DFT results

Compound & Symmetry & Case & Theory & Density of states within about 0.2 eV of the Fermi energy [states/eV per atom] & Spin polarization P close to the Fermi level [%] & Largest on-site spin moment [Bohr magnetons] \\
\hline
tantalum vanadium selenide TaVSe$_5$ & I4mm, #107 & at 3 GPa & PW91 & 0.601 & 17.39 & 0.456 \\